Calculated properties

compound, symmetry, functional, spin moment of Ta [μB], spin moment of V [μB]
C15 TaV2, Fd-3m, r2SCAN0, 0.54, 0.97